DFT results

formula  symmetry  method  enthalpy of formation [eV per atom]
MoFeSi  Pnma, orthorhombic  r2SCAN  -0.30
BaY2MgO5  Immm, orthorhombic  HSE06  -3.24
ordered MgSnAs0.5P1.5  C2, monoclinic  r²SCANh  -0.42
CuFe2(PO4)3  P-1  r²SCAN+U  -2.01
Sb2TeS5  Cmcm  r²SCAN+D4  -0.08
ordered ZnSn0.5Ge0.5P2  I-4, tetragonal  r²SCAN+rVV10  -0.27
CsSbO3  R-3  HSE06+D3  -1.64
Ho6IrO12  R-3, rhombohedral  r2SCAN  -3.30